Simulation summary

* cubic Cs2AgPbF6 (Fm-3m, #225): r²SCAN 400–700 nm absorption cross section per volume of a sphere in water in the small-particle limit 0.85 μm²/μm³, 700–1350 nm absorption cross section per volume of a sphere in water in the small-particle limit 31 μm²/μm³
* cubic CoNiZnSn (F-43m, #216): r²SCAN 400–700 nm absorption cross section per volume of a sphere in water in the small-particle limit 17 μm²/μm³, 700–1350 nm absorption cross section per volume of a sphere in water in the small-particle limit 9.4 μm²/μm³
* orthorhombic YPtZn4 (Cmcm, #63): r²SCAN 400–700 nm absorption cross section per volume of a sphere in water in the small-particle limit 22 μm²/μm³, 700–1350 nm absorption cross section per volume of a sphere in water in the small-particle limit 2.9 μm²/μm³
* tetragonal ordered SrIn2.5Ga1.5 (P-4m2, #115): r²SCAN 400–700 nm absorption cross section per volume of a sphere in water in the small-particle limit 10 μm²/μm³, 700–1350 nm absorption cross section per volume of a sphere in water in the small-particle limit 4.4 μm²/μm³
* orthorhombic SrAg5Al7 (Imm2, #44): r²SCAN 400–700 nm absorption cross section per volume of a sphere in water in the small-particle limit 10 μm²/μm³, 700–1350 nm absorption cross section per volume of a sphere in water in the small-particle limit 3.6 μm²/μm³
* monoclinic Ru2Rh3Pt4 (C2/m, #12): r²SCAN 400–700 nm absorption cross section per volume of a sphere in water in the small-particle limit 7.1 μm²/μm³, 700–1350 nm absorption cross section per volume of a sphere in water in the small-particle limit 1.5 μm²/μm³
* tetragonal Ba2Au4AlSn3 (P-4m2, #115): r²SCAN 400–700 nm absorption cross section per volume of a sphere in water in the small-particle limit 21 μm²/μm³, 700–1350 nm absorption cross section per volume of a sphere in water in the small-particle limit 6.8 μm²/μm³
* Hf6AlN (R-3): r²SCAN 400–700 nm absorption cross section per volume of a sphere in water in the small-particle limit 15 μm²/μm³, 700–1350 nm absorption cross section per volume of a sphere in water in the small-particle limit 5.1 μm²/μm³
* tetragonal Sc2TiAlN (P4/mmm, #123): r²SCAN 400–700 nm absorption cross section per volume of a sphere in water in the small-particle limit 12 μm²/μm³, 700–1350 nm absorption cross section per volume of a sphere in water in the small-particle limit 4.6 μm²/μm³
* tetragonal ordered Hf0.5Zr0.5Au2 (P4/mmm, #123): r²SCAN 400–700 nm absorption cross section per volume of a sphere in water in the small-particle limit 12 μm²/μm³, 700–1350 nm absorption cross section per volume of a sphere in water in the small-particle limit 5.4 μm²/μm³
* cubic Fe7Ni (Im-3m, #229): r²SCAN 400–700 nm absorption cross section per volume of a sphere in water in the small-particle limit 15 μm²/μm³, 700–1350 nm absorption cross section per volume of a sphere in water in the small-particle limit 5.3 μm²/μm³
* rhombohedral Li2BaMg2Si2 (R-3m, #166): r²SCAN 400–700 nm absorption cross section per volume of a sphere in water in the small-particle limit 9.9 μm²/μm³, 700–1350 nm absorption cross section per volume of a sphere in water in the small-particle limit 2.9 μm²/μm³
* tetragonal CaAu9Al2 (I41/amd, #141): r²SCAN 400–700 nm absorption cross section per volume of a sphere in water in the small-particle limit 31 μm²/μm³, 700–1350 nm absorption cross section per volume of a sphere in water in the small-particle limit 2.1 μm²/μm³
* Au5Zn2Ga2 (C2/m): r²SCAN 400–700 nm absorption cross section per volume of a sphere in water in the small-particle limit 16 μm²/μm³, 700–1350 nm absorption cross section per volume of a sphere in water in the small-particle limit 3.1 μm²/μm³
* hexagonal Sc3Cu2In3 (P-62m, #189): r²SCAN 400–700 nm absorption cross section per volume of a sphere in water in the small-particle limit 19 μm²/μm³, 700–1350 nm absorption cross section per volume of a sphere in water in the small-particle limit 6.1 μm²/μm³
* orthorhombic LaAu2Si (Cmcm, #63): r²SCAN 400–700 nm absorption cross section per volume of a sphere in water in the small-particle limit 15 μm²/μm³, 700–1350 nm absorption cross section per volume of a sphere in water in the small-particle limit 6.0 μm²/μm³
* tetragonal ScPd6Bi (P4/mmm, #123): r²SCAN 400–700 nm absorption cross section per volume of a sphere in water in the small-particle limit 11 μm²/μm³, 700–1350 nm absorption cross section per volume of a sphere in water in the small-particle limit 3.8 μm²/μm³
* tetragonal YbMnSb2 (P4/nmm, #129): r²SCAN 400–700 nm absorption cross section per volume of a sphere in water in the small-particle limit 16 μm²/μm³, 700–1350 nm absorption cross section per volume of a sphere in water in the small-particle limit 6.8 μm²/μm³
* monoclinic NbNi2S3 (P21/m, #11): r²SCAN+rVV10 400–700 nm absorption cross section per volume of a sphere in water in the small-particle limit 11 μm²/μm³, 700–1350 nm absorption cross section per volume of a sphere in water in the small-particle limit 5.6 μm²/μm³
* Ti5Ir6Zn (Immm): r²SCAN 400–700 nm absorption cross section per volume of a sphere in water in the small-particle limit 8.5 μm²/μm³, 700–1350 nm absorption cross section per volume of a sphere in water in the small-particle limit 3.7 μm²/μm³
* Sc4NiZn3 (P4/mmm): r²SCAN 400–700 nm absorption cross section per volume of a sphere in water in the small-particle limit 18 μm²/μm³, 700–1350 nm absorption cross section per volume of a sphere in water in the small-particle limit 9.4 μm²/μm³
* monoclinic ordered CaHf0.5Zr0.5P2 (P2/m, #10): r²SCAN 400–700 nm absorption cross section per volume of a sphere in water in the small-particle limit 17 μm²/μm³, 700–1350 nm absorption cross section per volume of a sphere in water in the small-particle limit 3.8 μm²/μm³
* tetragonal Sc2SbTe (P4/mmm, #123): r²SCAN+rVV10 400–700 nm absorption cross section per volume of a sphere in water in the small-particle limit 14 μm²/μm³, 700–1350 nm absorption cross section per volume of a sphere in water in the small-particle limit 11 μm²/μm³
* Ba2ZnAl2 (Immm): r²SCAN 400–700 nm absorption cross section per volume of a sphere in water in the small-particle limit 18 μm²/μm³, 700–1350 nm absorption cross section per volume of a sphere in water in the small-particle limit 6.4 μm²/μm³